Computed values

Compound  Theory  Remark  Result
the reaction Ti(CH3)Cl3* + AlH2* → Ti(CH3)Cl2* + AlH2Cl* on Al-terminated γ-TiAl(110)  harmonic transition-state theory on RPBE//rev-vdW-DF2  a bond is so stretched that an adsorbate may be little more than its pieces; may include the slab's own magnetism  300 °C reverse rate constant per site at unit coverages, log10(k/s⁻¹) 8.0
Ni_2/W2N(001), tetragonal β-Mo2N prototype, unterminated  GGA-PBEsol  the surface is metastable, as it has a lower form; the same calculation in r2SCAN+rVV10 missed its lab check; reactions weren't searched for, so a lower one may exist  ΔE (surface-bond-breaking vs lowest-energy intact configuration) -1.37 eV